Simulation summary

DFT-PBE run on ordered Al0.5In0.5GaO3 (#146) finished: ΔEf = -2.02 eV/atom
PBEsol+D3(BJ) run on AgInCuSn (#31) (remark: doubtful: it includes the strain energy of another functional's geometry) finished: ΔEf = 0.09 eV/atom
r2SCAN+rVV10 run on diyttrium carbide, thin film exposing the (11-20) face, thickness ≈ 7 Å, Lu substituted for the outermost Y finished: electronic density of states near the Fermi level (within about 0.2 eV) = 0.666 states/eV per atom
LAK run on In3AsSb2 (100) surface (#119), d_slab = 9.2 Å (remark: doubtful: it includes the strain energy of another functional's geometry) finished: specific surface energy = 0.45 J/m2
DFT-PBE run on MnP-type nickel monosilicide (100) surface (#62), d_slab = 7.7 Å finished: vacuum work function = 4.76 eV; vs expt.: NiSi (Pnma): work function 4.84 eV (approximate value)
PBE+D3(BJ) run on InNbP2Br2 (#6) (remark: without LO-TO splitting) finished: ω_max(Γ) = 398 cm⁻¹
DFT-PBEsol run on Si6GeC3Sn2 (#1) (remark: doubtful: the cell and its end members may not have kept one structure) finished: mixing enthalpy with respect to Cm Si3Ge2Sn and Cm Si3C2Sn = 64.06 meV/atom
DFT-PBE run on Al3N2As (#8), substitutional Te impurity at the As site, 1 out of 5 finished: length of lattice vector a = 5.861 Å, length of lattice vector b = 10.51 Å, lattice parameter c = 3.271 Å, average distance from the dopant site to its 4 nearest neighbors = 2.689 Å, ΔV_atom/V_atom = 1.510 %
rev-vdW-DF2 run on WSSe (#164), nanosheet, 2 monolayers finished: E_vac − E_VBM = 4.79 eV
DFT-PBEsol run on Sr3Zn4Sb4 (#12), neutral Sr-site vacancy (17-fold site), supercell size: 33 atoms finished: electronic density of states near the Fermi level (within about 0.4 eV) = 0.337 states/eV per atom
PBE+D3(BJ) run on MoSeTe (#164), nanosheet, 3 monolayers (remark: doubtful) finished: E_vac − E_VBM = 4.83 eV
DFT-PBEsol run on hexagonal La2O3 (P-3m1), Cl substituting for O (4-fold site), 1 in 18 finished: length of lattice vector a = 3.972 Å, lattice parameter c = 6.046 Å, average distance from the dopant site to its 4 nearest neighbors = 2.718 Å, ΔV_atom/V_atom = 3.486 %
GLLB-SC run on CuPt-ordered GaP0.5As0.5 (#160) finished: calculated electronic band gap = 1.41 eV; vs expt.: GaP0.5As0.5 (alloy, F-43m): band gap 2.05 eV
DFT-PBEsol run on ordered Ga0.2Al0.8Sb (010) surface (#44), d_slab = 10.9 Å finished: CBM depth below vacuum = 4.34 eV
PET-MAD-S 1.6+D3(BJ) (machine-learned potential) run on Mo2Se3Te (Pmc21), sheet, 1 layer finished: cleavage energy = 0.43 J/m2
PET-OMat-S (machine-learned potential) run on ordered MoS0.75Te0.25Se (#6) (remark: doubtful: it includes the strain energy of another functional's geometry) finished: mixing enthalpy with respect to Pm Mo4S3Te5 and Pm Mo4S3Se5 = 7.532 meV/atom